At the GGA-PBEsol level, orthorhombic FeLuO3 (Pnma, No. 62) shows a net magnetic moment μ of 0.53 Bohr magnetons per atom. When it is measured, the saturation moment per atom is 0.0108 μB (orthoferrite, in a saturating field, weak ferromagnetic moment of canted antiferromagnet).
According to GGA-PBEsol, the (100) surface plane of hafnium zirconium nitride HfZr2N (Cmc2_1, No. 36) (film 6.4 angstroms in thickness) has a workfunction of 3.21 eV.